Simulation summary

Task: estimate the PBEsol result for a step running parallel to [011] on Al-terminated (100) terraces of ruthenium monoaluminide in No. 221 (unreconstructed, one layer high, from the vicinal (2 -1 1) surface with terraces 4.2 Å wide, second lowest-energy edge termination in PBEsol at midway chemical potentials, whose least coordinated atom is Al with 4 neighbours, with 1 more Al atom per period than the crystal and its terraces would have, for the Al atom with 11 neighbours within 3.09 Å).
Answer: atomic shift from the bulk-truncated position perpendicular to the vicinal plane (positive toward the vacuum) -0.07 Å and mean bond-length relaxation (d − d_bulk)/d_bulk -1.2 %

Q: What does transition-state theory on r2SCAN+rVV10 give for the reaction Si-C + H2 → Si-H + H-C of one molecule with one Si-C bond in a-SiBCN (8 at.% H, Si28B24N54C8H10 supercell) (at one 1.82 Å bond picked for a low transition state, with the attacked Si bonded to 3 N and 1 C, and the leaving C to 1 B and 2 Si at angles of 106° and 133° to the bond) (remark: not checked against measurements; the glass is a bond-switching model; other bonds change too; this glass's gap and easiest reactions may be those of defects; the attacked bond doesn't fully break; no tunnelling or back reaction)?
A: The log10 rate coefficient (s⁻¹, molecule already at the bond, 400 °C) is -0.4 and the log10 rate coefficient (s⁻¹, molecule already at the bond, 900 °C) is 4.2.

Task: estimate the transition-state theory on optB88-vdW//r2SCAN+rVV10 result for bis(ethylcyclopentadienyl)ruthenium adsorbed on a full inhibitor layer of CF3COOH (bound by CF3COOH → C2O2F3* + ½ H2; 6.3 per nm²) on bare (0001) face of ruthenium (1.57 nm² cell, gas at 10 Pa) (remark: not checked against measurements; with estimated vibrations).
Answer: log10 of the equilibrium site occupancy (fraction of sites) by the intact molecule at 250 °C, neglecting reactions -4.8

Q: What does transition-state theory on HSE06-D3(BJ)//r2SCAN+rVV10 give for the reaction N-AlEt2* + NH3 → N-AlEt(NH2)* + C2H6 (co-reactant's ligand exchange; following N-H* + AlEt3 → N-AlEt2* + C2H6; the grafted Al is bonded to one N and two NH2 of the surface) on β-Si3N4(0001) with 6.0 surface NH2 and 6.0 surface NH species per square nanometre (1.50 nm² cell) (remark: r2SCAN+rVV10 missed its lab check on barriers; a higher saddle may lie on the way; a lower path may exist)?
A: The log10 of the reaction rate per free site in s⁻¹ from the gas at 1 Torr and 100 °C is -16.3, the log10 of the reaction rate per free site in s⁻¹ from the gas at 1 Torr and 200 °C is -12.4, the log10 of the reaction rate per free site in s⁻¹ from the gas at 1 Torr and 300 °C is -9.8, the log10 of the reaction rate per free site in s⁻¹ from the gas at 1 Torr and 400 °C is -8.0, the lg(k/s⁻¹), adsorbed state → TS, at 100 °C is -10.3 and the lg(k/s⁻¹), adsorbed state → TS, at 200 °C is -5.6.